Calculated properties

formula, space group, case, functional, remark, result
NiFe2ZnN, P4/mmm, -, RPA@PBEsol, doubtful: it includes the strain energy of another functional's geometry, heat of formation -0.11 eV/atom
Ni6SiAs, P4/mmm, -, HISS, -, arithmetic mean of the Voigt and Reuss shear moduli 95.95 GPa; E_VRH 253.3 GPa; C11 346.3 GPa; C12 181.0 GPa; C13 178.7 GPa; C33 344.8 GPa
YLaSe₄, "C2/m, monoclinic", -, HISS, doubtful, hole effective mass (harmonic mean over directions) 0.964 m_0
V₂Al₃Fe₆Si, "Cmmm, orthorhombic", -, r²SCAN, -, average distance from V to its 8 nearest neighbors 2.405 angstrom
copper(I) tetracyanoborate, "P4̄3m, cubic", (111) plane strained biaxially by -1.2%, r²SCAN+D3(BJ), -, lowest Γ-point phonon frequency excluding acoustic modes (imaginary reported as negative) 68.80 cm^-1; mean electronic dielectric constant ε∞ 3.156; directionally averaged long-wavelength refractive index 1.776; birefringence (ne − no) 0.021
Al₅PAs₄, "Imm2, orthorhombic", -, GGA-PBEsol, -, lowest Γ-point phonon frequency excluding acoustic modes (imaginary reported as negative) 74.24 cm^-1; orientation-averaged phonon thermal conductivity at 300 K 39.67 W/(m K); mean κ_lat of the monoisotopic crystal at T = 300 K 39.67 W/(m K); mean electronic dielectric constant ε∞ 9.263; directionally averaged long-wavelength refractive index 3.043
Al₅W, "R32, rhombohedral", [11̄00] axis strained uniaxially by +3.6%, GGA-PBEsol, -, lowest Γ-point phonon frequency excluding acoustic modes (imaginary reported as negative) 139.9 cm^-1
Ga₂PtRu, "Fm3̄m, cubic", -, HSE06, -, mean atomic volume 13.9 Å^3/atom
GaPtLa, "P6₃/mmc, hexagonal", -, SevenNet-l3i5 (machine-learned potential), -, "C44 16.46 GPa; isotropic Poisson ratio (VRH) 0.413; speed of sound (longitudinal, polycrystalline) 3.194 km/s; transverse elastic wave velocity in the polycrystal 1.228 km/s; θD from elastic constants 146.0 K"
Eu2Fe4AsP3, Amm2, -, GGA-PBEsol, -, lowest Γ-point phonon frequency excluding acoustic modes (imaginary reported as negative) 106.7 cm^-1
AlBAs₂, "R3m, rhombohedral", 5 GPa, TASK, -, calculated minimum direct band gap 1.297 eV
Zn₆MoZr, "P4/mmm, tetragonal", -, BEEF-vdW, -, D(E) averaged from about 0.2 eV below to about 0.2 eV above EF 0.730 states/eV per atom